Computed values

According to r²SCAN, the As_Si substitutional defect at the (111) twin boundary in MnP-type NiSi (solute swapped for a Si atom 1.6 Å from the plane of the boundary, one per 1.14 nm² of boundary area) (remark: not checked against measurements) has an E_seg vs. substitutional solute in bulk NiSi (E_seg < 0: segregation favored) of -0.31 eV.